{"formula": "suspended 4-cation-layer-thick membrane cut parallel to the (110) plane of polar orthorhombic HfO₂ (Pmn2_1)", "case": "indexed on a 3.4 × 5.1 × 3.8 Å cell, bare", "xc": "HSE06 on r2SCAN+rVV10 geometries", "remark": "not checked against measurements; the k-mesh can miss a band edge", "E_vac − E_CBM(bulk) averaged over both faces [eV]": 2.45}
{"formula": "unsupported (201) nanosheet comprising 8 cationic layers of antipolar Pbca-ZrO₂", "case": "indexed on a 10.1 × 5.3 × 5.1 Å cell, with 3 H2O taken up on each face per 75 Å² cell", "xc": "one-shot HSE06 on r2SCAN+rVV10 orbitals and geometries", "remark": "not checked against measurements; sensitive to the arrangement of H; the k-mesh can miss a band edge", "E_vac − E_CBM(bulk) averaged over both faces [eV]": 1.98}
{"formula": "unsupported 5-cation-layer Hf₀.₅Zr₀.₅O₂ (111) slab cleaved from the monoclinic P21/c phase", "case": "Hf and Zr in alternate planes, 2×1 cell, bare", "xc": "one-shot HSE06 on r2SCAN+rVV10 orbitals and geometries", "remark": "not checked against measurements; the k-mesh can miss a band edge", "E_vac − E_CBM(bulk) averaged over both faces [eV]": 2.56}